First-principles data

compound, symmetry, case, theory, remark, result
Ti₅MoCu₂, I4/mmm, "point defect V_Ti (q = 0) (next to 2 Cu, 4 Mo and 8 Ti), 32-atom supercell, referenced to the pure elements", DFT-r2SCAN, -, formation energy 1.40 eV
Ta₂NbV₃N₆, P6̄, "point defect Vac_Ta (q = 0) (site 2 of 2), 36-atom supercell", DFT-r2SCAN, -, mean outward shift of the defect site's first shell of neighbours 0.058 Å; largest shift of a host atom 0.119 Å
Zr₅C₄N, Immm, -, DFT-PBEsol, -, density of states within about 0.2 eV of the Fermi level 0.178 states/eV per atom
HgSb₂, I4₁/amd, -, DFT (LDA), -, calculated band gap 0.00 eV
FeRh₂In, Fm3̄m, "(110)-oriented surface, film thickness 4.4 Å", DFT-r2SCAN, -, mean distance to the nearest neighbour 2.544 Å; distance between the film's outermost nuclei 2.859 Å; shortest distance between two atoms 2.467 Å
Ni₈CuAu, C2/m, -, BLYP, doubtful: it includes the strain energy of another functional's geometry, formation energy 0.10 eV/atom
K2AgCoH6, P-3m1, "(11-20) surface, 8.4 Å film", DFT-HSE06, -, calculated smallest direct gap 2.995 eV
NbAs2, C2/m, "Cr substituting for Nb, 6.25% Cr", HISS, "doubtful: the moment doesn't fit the electron count, so bands are partly filled on this k-mesh", calculated gap between filled and empty levels 0.000 eV; net spin moment of the cell 1.25 μB; largest spin moment on one atom 3.245 μB